Calculated properties

crystal  space group  system  theory  remark  result
RbO4I  I41/a  (001) surface, 6.5 Å film  r2SCAN  -  electron affinity 4.5 eV
lanthanum palladium antimonide LaPdSb2  P4/nmm, tetragonal  (100) slab, 6.7 Å thick layer  PET-OMAD-S (machine-learned potential)  -  E_surf 0.8 J/m2
magnesium cadmium zinc oxide Mg6CdZnO8  C2/m, monoclinic  neutral V(O) (site 3 of 4), 32-atom cell, μ_i = μ_i(pure element)  r2SCAN  -  energy of formation 4.8 eV
Ni2Cu13 intermetallic  P-1, triclinic  (100) slab, 8.1 Å thick layer  r2SCAN  -  workfunction 4.6 eV
Al5N4As  Cm, monoclinic  In(Al) (next to 4 N), substituted fraction x = 1/15  WC  doubtful: it includes the strain energy of another functional's geometry  energy of substitution 3.0 eV
platinum palladium germanide PtPd2Ge4  R-3m, rhombohedral  (11-20) slab, 7.9 Å thick layer  PBEsol  -  calculated E_gap 0.0 eV
BaTeS  P21/m, monoclinic  -  rev-vdW-DF2  -  density of states within about 0.4 eV of the Fermi energy 0.158 states/eV per atom
W4Mo3C7  P-6m2  -  PET-MAD-S 1.6 (machine-learned potential)  -  bulk modulus B 309 GPa
palladium indium bismuth telluride Pd7InBi2Te2  I4/mmm, tetragonal  neutral In(Te), 24-atom cell, μ_i = μ_i(pure element)  BEEF-vdW  doubtful: it includes the strain energy of another functional's geometry  energy of formation -0.1 eV
rock-salt TiN  Fm-3m  Pd substituting for Ti, 1 in 27  r2SCAN+SOC  doubtful: it includes the strain energy of another functional's geometry  energy of substitution 6.2 eV
Fe4As4Sb3P  Cm  -  r2SCAN  -  density ρ 7.712 g/cm3; average distance from each atom to its closest neighbor 2.380 Å; length of lattice vector a 10.85 Å; b-axis length 5.933 Å; unit-cell edge length c 8.109 Å; ∠(a, c) of the conventional cell 130.7 °
niobium rhodium indium antimonide Nb2Rh2InSb  I-42d, tetragonal  (110) slab, 4.3 Å thick layer  r2SCAN  -  calculated E_gap 0.0 eV